UIrB3 in P63/mmc by r2SCAN => mean interband ε2 from 800 to 2500 nm 23
PdRhSe4 in P2/m by r²SCAN+rVV10 => mean interband ε2 from 800 to 2500 nm 34
CSe2V2 in P-3m1 by r²SCAN+rVV10 => mean interband ε2 from 800 to 2500 nm 21
Y2Pt3AuSn4 in P-4m2 by r2SCAN => mean interband ε2 from 800 to 2500 nm 22
NdFe2Si2 in I4/mmm by r2SCAN => mean interband ε2 from 800 to 2500 nm 27
Au7Cu2Pd2 in Immm by r2SCAN => mean interband ε2 from 800 to 2500 nm 20
Al6BaNi in P4/mmm by r2SCAN => mean interband ε2 from 800 to 2500 nm 31
HfRuTi in Amm2 by r2SCAN => mean interband ε2 from 800 to 2500 nm 36
PtSi3Y3 in C2/m by r2SCAN => mean interband ε2 from 800 to 2500 nm 27
MgPd6Pt2 in P4_2/mnm by r2SCAN => mean interband ε2 from 800 to 2500 nm 53
GaZr in Cmcm by r2SCAN => mean interband ε2 from 800 to 2500 nm 23
Cu2Pd3Pt in Cmmm by r2SCAN => mean interband ε2 from 800 to 2500 nm 56
As3GeRh6Sr in P-6m2 by r2SCAN => mean interband ε2 from 800 to 2500 nm 29
NiSi2Zr in Immm by r2SCAN => mean interband ε2 from 800 to 2500 nm 37
AlSi2Y2 in Immm by r2SCAN => mean interband ε2 from 800 to 2500 nm 19
AgBiLa2 in P4/mmm by r²SCAN+rVV10 => mean interband ε2 from 800 to 2500 nm 30
InMoTi2 in P4/mmm by r2SCAN => mean interband ε2 from 800 to 2500 nm 26
Ag2AlAu in C2/m by r2SCAN => mean interband ε2 from 800 to 2500 nm 25
La2Ni2Te in P-6m2 by r²SCAN+rVV10 => mean interband ε2 from 800 to 2500 nm 17
CHf4N3 in Pm-3m by r2SCAN => mean interband ε2 from 800 to 2500 nm 16
Al3Co2Fe in P4/mmm by r2SCAN => mean interband ε2 from 800 to 2500 nm 28
Mg5Si3 in P4/ncc by r2SCAN => mean interband ε2 from 800 to 2500 nm 23
NbTi5Zn2 in I4/mmm by r2SCAN => mean interband ε2 from 800 to 2500 nm 38
AlRh2Ta in I4/mmm by r2SCAN => mean interband ε2 from 800 to 2500 nm 22